- DB_As (back bonds to 2 Ga + 1 Al) near the Al$_{2}$O$_{3}$/GaAs interface on the As-terminated (001) face of GaAs, 1.0 Å into the GaAs from interface 2, the lower As-terminated (001) face of GaAs against Al2O3, total charge 0, reaction: As-H + H2O → As-OH + H2: HSE06 (remark: one path at one site in one model; not checked against measurements) reaction energy (final less initial state) -0.18 eV
- near-interface V_O, SiO$_{2}$ on the polar faces of Al$_{0.25}$Ga$_{0.75}$N, 5.9 Å into the amorphous SiO2 from interface 1, the metal face, (0001), of Al0.25Ga0.75N against SiO2, total charge 0, reaction: among the atoms of Si-Si + a free H atom, a step that forms Si-H: HSE06 (remark: one path at one site in one model; the start was held apart, and is no minimum; not checked against measurements) reaction energy (final less initial state) -3.23 eV
- normally bonded Si-N pair near the polar-face 4H-SiC/nitrided SiO$_{2}$ interface, 1.2 Å into the 4H-SiC from interface 2, the C face, (000-1), of 4H-SiC against nitrided SiO2, total charge 0, reaction: among the atoms of Si-N + H2O, a step that breaks O-H and forms N-H and Si-O: r2SCAN+rVV10 (remark: one path at one site in one model; not checked against measurements) reaction energy (final less initial state) 0.15 eV
- normal Si-Si bond near the interface between SiO$_{2}$ and Si$_{0.75}$Ge$_{0.25}$(001) strained to the Si lattice constant, 1.5 Å into the Si0.75Ge0.25 from interface 1, total charge 0, reaction: Si-Si + H2O → Si-OH + H-Si: HISS (remark: one path at one site in one model; not checked against measurements) reaction energy (final less initial state) 0.03 eV